DFT results

According to LAK, zinc at the tin position in Cu5Sn [#216] (1-in-4 replacement) (remark: doubtful: it includes the strain energy of another functional's geometry) has a substitution energy of -0.06 eV.